First-principles data

When rock-salt TiN is calculated with r2SCAN0 (remark: the same as without the splitting, since it is a metal in r²SCAN0), the highest Γ-point phonon frequency including LO-TO splitting is 554 cm^-1. We ran DFT (LDA) on perovskite KMgF3 and found that its highest Γ-point phonon frequency including LO-TO splitting is 595 cm^-1.